DFT results

crystal & space group & method & result \\
\hline
Ge1 Na2 Zn1 & Cmcm, orthorhombic & DFT-r2SCAN & mean Bader basin volume (Na) 10.9 Å³; mean Bader basin volume (Zn) 26.5 Å³; mean Bader basin volume (Ge) 43.4 Å³ \\
Ga1 Si1 Te1 & R$\bar{3}$m, rhombohedral & r2SCAN+rVV10 & mean Bader basin volume (Ga) 18.3 Å³; mean Bader basin volume (Si) 22.2 Å³; mean Bader basin volume (Te) 39.3 Å³ \\